perovskite IrO3Sr by r²SCAN => elongation of the Wulff shape 1.16, flatness of the equilibrium crystal shape 1.063, area fraction of the dominant facet family in the Wulff shape 28 %, mean specific surface energy of the Wulff polyhedron 1.16 J m-2, E_form (5 nm NP) -1.683 eV per atom, sphericity of the Wulff shape 0.95
Ba3V4O13 (C2/c) by r²SCAN => elongation of the Wulff shape 1.06, flatness of the equilibrium crystal shape 1.26, area fraction of the dominant facet family in the Wulff shape 33 %, mean specific surface energy of the Wulff polyhedron 0.48 J m-2, E_form (5 nm NP) -2.886 eV per atom, sphericity of the Wulff shape 0.883
antiperovskite Eu3OSn by r²SCAN => elongation of the Wulff shape 1, flatness of the equilibrium crystal shape 1, area fraction of the dominant facet family in the Wulff shape 39 %, mean specific surface energy of the Wulff polyhedron 0.852 J m-2, E_form (5 nm NP) -1.574 eV per atom, sphericity of the Wulff shape 0.97
Mo3Se4 (R-3, rhombohedral) by r²SCAN => elongation of the Wulff shape 1, flatness of the equilibrium crystal shape 1.05, mean specific surface energy of the Wulff polyhedron 0.311 J m-2, E_form (5 nm NP) -0.544 eV per atom
Al2Ga4O9 (P-3c1, trigonal) by r2SCAN+rVV10 => elongation of the Wulff shape 1, flatness of the equilibrium crystal shape 1.26, mean specific surface energy of the Wulff polyhedron 1.84 J m-2, E_form (5 nm NP) -2.408 eV per atom, sphericity of the Wulff shape 0.939
Rh3Ge (I4/mcm) by r²SCAN => elongation of the Wulff shape 1, flatness of the equilibrium crystal shape 1.01, area fraction of the dominant facet family in the Wulff shape 45 %, mean specific surface energy of the Wulff polyhedron 1.952 J m-2, E_form (5 nm NP) -0.098 eV per atom, sphericity of the Wulff shape 0.96
AsRuTe (P21/c, monoclinic) by r2SCAN+rVV10 => elongation of the Wulff shape 1.01, flatness of the equilibrium crystal shape 1.18, area fraction of the dominant facet family in the Wulff shape 28 %, mean specific surface energy of the Wulff polyhedron 1.36 J m-2, E_form (5 nm NP) -0.272 eV per atom, sphericity of the Wulff shape 0.918
CoIn2Zr6 (P-62m, hexagonal) by r²SCAN => elongation of the Wulff shape 1.13, flatness of the equilibrium crystal shape 1, area fraction of the dominant facet family in the Wulff shape 35 %, mean specific surface energy of the Wulff polyhedron 1.577 J m-2, E_form (5 nm NP) -0.031 eV per atom, sphericity of the Wulff shape 0.96
Ge5Ti6 (Ibam, orthorhombic) by r²SCAN => elongation of the Wulff shape 1.07, flatness of the equilibrium crystal shape 1.031, area fraction of the dominant facet family in the Wulff shape 21 %, mean specific surface energy of the Wulff polyhedron 1.72 J m-2, E_form (5 nm NP) -0.494 eV per atom, sphericity of the Wulff shape 0.95
NiAs-type CrSb by r²SCAN => elongation of the Wulff shape 1, flatness of the equilibrium crystal shape 1.13, area fraction of the dominant facet family in the Wulff shape 54 %, mean specific surface energy of the Wulff polyhedron 1.039 J m-2, E_form (5 nm NP) 0.024 eV per atom, sphericity of the Wulff shape 0.95
ScSn2 (I41/amd, tetragonal) by r²SCAN => elongation of the Wulff shape 1, flatness of the equilibrium crystal shape 1.11, area fraction of the dominant facet family in the Wulff shape 38 %, mean specific surface energy of the Wulff polyhedron 0.83 J m-2, E_form (5 nm NP) -0.320 eV per atom, sphericity of the Wulff shape 0.95
Ir3Si4Zr2 (Cmce, orthorhombic) by r²SCAN => elongation of the Wulff shape 1, flatness of the equilibrium crystal shape 1.06, area fraction of the dominant facet family in the Wulff shape 28 %, mean specific surface energy of the Wulff polyhedron 1.931 J m-2, E_form (5 nm NP) -0.756 eV per atom, sphericity of the Wulff shape 0.95